Simulation summary

* cobalt(II) selenide (R-3m), two-dimensional (2D) nanosheet, 2 layers thick: rVV10 D(E) averaged from about 0.2 eV below to about 0.2 eV above EF 1.048 states/eV per atom
* calcium pyrotantalate (Fd-3m): r²SCAN+rVV10 theoretical largest energy gap near the Fermi level 2.832 eV, theoretical HOMO-LUMO energy gap ΔEHL 2.832 eV